Computed values

Within LDA, SrMg (space group Pm-3m) (remark: without LO-TO splitting) is found to have a highest zone-center phonon of 175 cm-1.